Computed values

compound; system; functional; remark; result
H interstitial near the Si(001) interface with Si3N4; 1.0 Å into the Si from interface 1, bonded to 1 N at charge +1, bonded to 1 Si at charge -1; HSE06; "one site in one model; one charge is only metastable; this method missed its lab check"; "Et − Ev (+1/0), Si 1.17 eV; trap depth below the Si conduction band, +1/0 transition -0.04 eV; thermodynamic transition level ε(+1/0) relative to the valence band maximum of amorphous Si3N4 2.68 eV; energy from the +1/0 transition level up to the amorphous Si3N4 CBM 1.76 eV"
interstitial H defect in the near-interface region of model 2 of the SiO2/Si(001) stack; 0.4 Å into the Si from interface 2, bonded to 2 Si at charge +1, bonded to 1 Si at charge -1; HSE06; "one site in one model; a metastable level; its depth differs with its charge; this method missed its lab check"; "Et − Ev (+1/0), Si 0.93 eV; trap depth below the Si conduction band, +1/0 transition 0.19 eV; thermodynamic transition level ε(+1/0) relative to the valence band maximum of amorphous SiO2 4.66 eV; energy from the +1/0 transition level up to the amorphous SiO2 CBM 2.81 eV"
V_O near the interfaces of a HfO2/SiO2 bilayer on Si(001); 0.1 Å into the amorphous HfO2 from interface 2, the first interface of SiO2 with HfO2, at a site bonded to 2 Hf + 1 Si; HISS; "one site in one model; a metastable level in HSE06; the glass itself may hold the carrier; a nearby site is lower; a lower state of another sort isn't counted; the defect moves or rebonds away from this site; not converged with the cell's size; the same calculation in HSE06 missed its lab check"; Et − Ev (+1/0), Si 0.14 eV
Si dangling bond (backed by two Si and one O) with P in place of the Si near the interface of HfO2 on Si(001); 0.5 Å into the Si from interface 1, the upper (001) face of Si against HfO2; HISS; "one site in one model; one charge is only metastable; the same calculation in HSE06 missed its lab check"; Et − Ev (0/-1), Si 1.47 eV
Si dangling bond back-bonded to two Si and one O near the Al2O3/Si(001) interface; 0.6 Å into the Si from interface 1, the upper (001) face of Si against Al2O3; r2SCAN; "one site in one model; the same calculation in HSE06 failed its lab check"; "Et − Ev (+1/0), Si 0.33 eV; Et − Ev (0/-1), Si 0.66 eV"
three-coordinated Si defect (2 × Si, 1 × O neighbors) near the interface of Si(001) with a SiO2/Hf0.5Zr0.5O2 stack, SiO2 next to the Si; 0.6 Å into the Si from interface 1, the upper (001) face of Si against SiO2; HISS; "one site in one model; the same calculation in HSE06 failed its lab check"; Et − Ev (+1/0), Si 0.51 eV
an N vacancy near the interface of Si4O5N2 on Si(001); 0.4 Å into the amorphous Si4O5N2 from interface 1, at a site bonded to 3 Si; TASK; "one site in one model; one charge is only metastable; the same calculation in HSE06 missed its lab check"; Et − Ev (0/-1), Si 1.24 eV
an N vacancy near the interface of Si2N2O on Si(001); 4.6 Å into the amorphous Si2N2O from interface 2, at a site bonded to 3 Si; TASK; "one site in one model; one charge is only metastable; the same calculation in HSE06 missed its lab check"; "Et − Ev (+1/0), Si 1.60 eV; Et − Ev (+1/-1), Si 1.20 eV"